Computed values

## Sc2AlN3 (Immm, No. 71)
PBE results
remark: doubtful: it includes the strain energy of another functional's geometry
energy relative to the C2/m order with 44% unlike pairs: 16.13 meV/atom